DFT results

W adatom on WSi₂(112) (C11b, Si termination), terminating atoms displaced, lowest energy found at the periodicity of the truncated bulk / r2SCAN + transition-state theory with r2SCAN vibrations (remark: this method missed its lab check on pure metals' adatoms; its lowest form is W on Si's site plus Si adatom; a lower path may exist; may depend on the cell's size; uses lower magnetic states in which it wasn't relaxed; this form of the face wouldn't be stable in equilibrium; may not be converged with the cell's size) / log10 [δ_sD_s (cm³/s)] across [11-1], 100 °C, stoichiometric compound: -61.6 / log10 [δ_sD_s (cm³/s)] across [11-1], 300 °C, stoichiometric compound: -42.7 / log10 [δ_sD_s (cm³/s)] across [11-1], 400 °C, stoichiometric compound: -37.5